Calculated properties

Formula  System  Theory  Remark  Result
bare cubic TaN(100), distorted  reaction Mo(CO)6 → Mo(CO)5* + CO*, 1.54 nm² surface unit cell  RPBE//r2SCAN+rVV10  not checked against measurements; a structure isn't fully relaxed; its electronic state is in doubt; the ideal slab's distortion is peculiar to this cell  reaction energy (from the separated reactants to the adsorbed products) -0.22 eV
reaction H2* → 2 H* on Si-terminated C54-TiSi2(111) precovered with 8.8 Si per nm²  1.36 nm² surface supercell  RPBE//rev-vdW-DF2  not checked against measurements  reaction energy (each species adsorbed separately) -0.27 eV
clean W(110)  reaction CH3O3S* + H2 → MeSO3H + H* at a full inhibitor layer of methanesulfonic acid (bound by MeSO3H → CH3SO3* + ½ H2; 6.1 per nm²), 1.48 nm² surface unit cell  optB88-vdW//r2SCAN+rVV10  r2SCAN+rVV10 missed its lab check on layers' densities and losses  reaction energy (from the separated reactants to the adsorbed products) 0.68 eV; reaction energy (from the separated reactants to the separated products) 1.34 eV; desorption energy of the gaseous product 0.66 eV
amorphous Ta2O5 with 4.7 OH per nm²  reaction BuSH → SBu* + H* (by S-H scission; BuSH = butanethiol), 1.27 nm² cell  rev-vdW-DF2//r2SCAN+rVV10  not checked against measurements; one patch of a glass that a learned potential made; the slab has a lower form  reaction energy (from the separated reactants to the adsorbed products) -0.59 eV
non-crystalline HfO2 with 6.7 surface OH groups per square nanometer  reaction C5H7O2* + H2O → Hacac + OH* at a full inhibitor layer of acetylacetone (enol) (bound by Hacac + OH* → C5H7O2* + H2O; 3.3 per nm²), 1.19 nm² surface unit cell  HSE06-D3(BJ)//r2SCAN+rVV10  r2SCAN+rVV10 missed its lab check on layers' densities and losses; one patch of a glass that a learned potential made  reaction energy (from the separated reactants to the separated products) 0.80 eV
CH2C(CH2)OH(ads) → CH2C(CH2)O(ads) + H(ads) on the Ir(111) surface  -  optB88-vdW//rev-vdW-DF2  not checked against measurements  reaction energy (each species adsorbed separately) -0.38 eV
H atom transfer from adsorbed CNH2 to the Si-terminated Mo3Si(110) surface, leaving CNH*  -  RPBE//rev-vdW-DF2  not checked against measurements  reaction energy (each species adsorbed separately) 0.34 eV
a-Si2N2O (NH2: 1.7 nm⁻², OH: 3.4 nm⁻², NH: 3.4 nm⁻²)  reaction N-H* + Ge2H6 → N-GeH2(GeH3)* + H2, 1.18 nm² surface unit cell  HSE06-D3(BJ)//r2SCAN+rVV10  not checked against measurements; its edge-sharing tetrahedra may be unusually reactive; one patch of a glass that a learned potential made; the slab has a lower form  reaction energy (from the separated reactants to the adsorbed products) -0.08 eV; reaction energy (from the separated reactants to the separated products) -0.08 eV
F-terminated Si(100)-(2×1), one F per dimer atom  etch step (*Si)GeF3 + F(g) → *Si• + GeF4(g) (F• breaking the last Ge-Si back bond, from the Ge side; once the site has reacted with 2 F2; Ge in place of the reacting Si atom), surface unit cell of 1.18 nm²  rev-vdW-DF2//r2SCAN+rVV10  not checked against measurements; its electronic state is in doubt  reaction energy (from the separated reactants to the adsorbed products, before desorption) -3.40 eV; desorption energy of the gaseous product 0.42 eV
methylated a-SiO2 slab modeling SiOCH, bearing 2.8 Si-CH3 groups and 1.4 OH groups per nm²  reaction O-[C4H12NSi]* + Ta(NMe2)5 → O-Ta(NMe2)4* + [C4H12NSi]NMe2 (Ta(NMe2)5 = pentakis(dimethylamido)tantalum) at a full inhibitor layer of bis(dimethylamino)dimethylsilane (bound by SiMe2(NMe2)2 + H* → SiC4H12N* + C2H7N; 0.7 per nm²), 1.45 nm² surface unit cell  rev-vdW-DF2//r2SCAN+rVV10  not checked against measurements; one patch of a glass that a learned potential made; the slab may have a lower form  reaction energy (from the separated reactants to the adsorbed products) -0.31 eV; reaction energy (from the separated reactants to the separated products) -0.30 eV
reaction Si3H8* → SiH3SiHSiH3* + H* on Si-terminated CoSi2(111) precovered with 6.3 CH2CHCH2 per nm²  1.12 nm² surface supercell  r2SCAN+rVV10//rev-vdW-DF2  not checked against measurements; the surface itself rearranges; an adsorbed state may be short-lived; the search may have missed a lower arrangement of the layer  reaction energy (each species adsorbed separately) 1.02 eV
cleavage of CH2OH* into CH2* and OH* on MnP-type RhSi(011) terminated by Si (axis convention b < a < c)  -  RPBE//rev-vdW-DF2  not checked against measurements  reaction energy (each species adsorbed separately) -1.02 eV
Al(CH3)3Br + TaBr4 → Al(CH3)2Br + Ta(CH3)Br4 reaction with all species adsorbed on Al-terminated Al3Ta(110)  -  rev-vdW-DF2  this method puts whole depositions too far uphill  reaction energy (each species adsorbed separately) 0.32 eV
amorphous carbon-doped silicon oxide (SiCOH) with a methyl/Si molar ratio of two thirds (represented by Si27C18O45H54)  reaction Si-CH3 + HCl → Si-Cl + CH4 of one molecule with one Si-CH3 bond, a single 1.83 Å bond, picked for its low TS energy, between the attacked Si (bound to 3 O, 1 C) and the leaving C (bound to 3 H, 1 Si, angles to the bond 111°, 111°, 111°)  r2SCAN on r2SCAN+rVV10 geometries  the same calculation in r2SCAN+rVV10 missed its lab check on reaction energies; the glass is a bond-switching model  reaction energy (from the free gas and the empty glass, with the by-product removed to the gas, negative if favourable) -0.96 eV
Sc(C2H5)Br2(ads) → Sc(C2H4)Br2(ads) + H(ads) on Al3Sc(111) with mixed Al/Sc termination  -  optB88-vdW//rev-vdW-DF2  this method puts whole depositions too far uphill  reaction energy (each species adsorbed separately) 0.09 eV
the reaction CH3CH2C* → CH3CHC* + H* on Si-terminated NiSi2(111)  -  optB88-vdW//rev-vdW-DF2  not checked against measurements  reaction energy (each species adsorbed separately) -0.06 eV
BBB(ads) → B2(ads) + B(ads) on CoSi(100) with mixed Co/Si termination  -  RPBE//rev-vdW-DF2  not checked against measurements; the surface itself rearranges; an adsorbed atom has sunk below the surface  reaction energy (each species adsorbed separately) 0.37 eV
dissociation of CH2NH2* into CH2NH* and H* on the Si-terminated HfSi(210) surface (lattice parameters b < c < a)  -  RPBE//rev-vdW-DF2  not checked against measurements  reaction energy (each species adsorbed separately) -0.04 eV
HCHO(ads) → CH2(ads) + O(ads) on the Mo(321) surface  -  RPBE//rev-vdW-DF2  not checked against measurements  reaction energy (each species adsorbed separately) -1.28 eV
bare NiSi(010), in the setting Pnma, whose b is the shortest axis  reaction MoOCl4 → MoOCl3* + Cl*, 1.13 nm² cell  optB88-vdW//r2SCAN+rVV10  not checked against measurements; a structure isn't fully relaxed; the slab has a lower form  reaction energy (from the separated reactants to the adsorbed products, with the surface annealed) -4.19 eV
TiN (100), bare  reaction Et2S → C4H9S* + H* (by C-H scission, on the surface's metal atoms; Et2S = diethyl sulfide), 1.16 nm² surface unit cell  optB88-vdW//r2SCAN+rVV10  not checked against measurements  reaction energy (from the separated reactants to the adsorbed products) -0.48 eV
disordered RuO2/Ru(0001) with 3.8 OH nm⁻², a stand-in for ruthenium's native oxide  reaction BuSH → SBu* + H* (by S-H scission; BuSH = butanethiol), 1.57 nm² surface unit cell  r2SCAN+rVV10  not checked against measurements; one patch of a glass that a learned potential made  reaction energy (from the separated reactants to the adsorbed products) -1.66 eV
Si22C22O33H66 supercell representing low-k OSG (SiCOH) with one terminal methyl per Si  reaction Si-O + H2 → Si-H + H-O of one molecule with one Si-O bond, arithmetic mean across 3 typical bonds  PBE0-D3(BJ) on r2SCAN+rVV10 geometries  the same calculation in r2SCAN+rVV10 missed its lab check on reaction energies; the glass is a bond-switching model  reaction energy (from the free gas and the empty glass, negative if favourable) 1.13 eV
non-crystalline Al2O3 with 7.2 surface OH groups per square nanometer  reaction [C4H10O3Si]H* + MoO2Cl2 → [C4H10O3Si]MoO2Cl* + HCl at a full inhibitor layer of butyltrihydroxysilane (bound by Si(nBu)(OH)3 + OH* → SiC4H11O3* + H2O; 3.6 per nm²), 1.11 nm² surface unit cell  HSE06-D3(BJ)//r2SCAN+rVV10  not checked against measurements; one patch of a glass that a learned potential made; the slab has a lower form  reaction energy (from the separated reactants to the separated products) -0.28 eV